Computed values

(10-10)-oriented Y2IrGa3 surface in P6_3/mmc, 9.4-Å-thick slab
functional: DFT (r2SCAN)
near-Fermi-level density of states (DOS, window half-width ≈ 0.2 eV): 0.442 states/eV per atom

Nb2CoAl3, slab model of the (10-10) surface, ≈13-Å-thick layer with the outermost Al substituted by Si, indices in the ordered crystal's lattice basis
functional: DFT (r2SCAN)
near-Fermi-level density of states (DOS, window half-width ≈ 0.2 eV): 0.587 states/eV per atom

(1 0 0)-oriented Co3Ag2Cu2 surface in I4mm, 4.0-Å-thick slab
functional: DFT (PBEsol)
near-Fermi-level density of states (DOS, window half-width ≈ 0.2 eV): 0.893 states/eV per atom
near-EF spin polarization: -59.69 %
largest single-site spin moment (m_max): 1.917 Bohr magnetons

(1 1 0)-oriented MoRh2Al surface in P4/mmm, 9.9-Å-thick slab
functional: vdW-DF-cx
near-Fermi-level density of states (DOS, window half-width ≈ 0.2 eV): 0.800 states/eV per atom

Ti4Ru5Ge in P4/mmm, (110) surface, 8.6 Å film
functional: rev-vdW-DF2
remark: doubtful
near-Fermi-level density of states (DOS, window half-width ≈ 0.2 eV): 0.587 states/eV per atom

BaY4In5 in P4/mmm, (110) surface, 10.7 Å film
functional: DFT (r2SCAN)
near-Fermi-level density of states (DOS, window half-width ≈ 0.2 eV): 0.660 states/eV per atom

(1 0 1)-oriented Ti3CoPd2 surface in P4/mmm, 10.8-Å-thick slab
functional: DFT (PBEsol)
near-Fermi-level density of states (DOS, window half-width ≈ 0.2 eV): 1.262 states/eV per atom
largest single-site spin moment (m_max): 0.000 Bohr magnetons

(0 1 0)-oriented Ta3V2Mo3 surface in Immm, 11.2-Å-thick slab
functional: vdW-DF3-opt1
near-Fermi-level density of states (DOS, window half-width ≈ 0.2 eV): 0.970 states/eV per atom